Computed values

| formula | case | method | remark | ω_harm [cm^-1] |
|---|---|---|---|---|
| hydroxylated (101) face of α-cristobalite SiO2 with 4.9 OH nm⁻² present as single silanols | band of the Si-O stretch of O bonded to Hf and Si (mixed with the Hf-O stretch of O bonded to Hf and Si; one mode per cell) at the reacting site before the step O-Hf(NEtMe)(OH)2* + H2O → O-Hf(OH)3* + HNEtMe (earlier: Hf(NEtMe)4 binds at O-H and loses NEtMe as HNEtMe, then H2O replaces the grafted group's NEtMe with OH, releasing HNEtMe (twice)), 1.6 nm² cell | rev-vdW-DF2 | such values missed their lab check in r2SCAN+rVV10 | 1024 |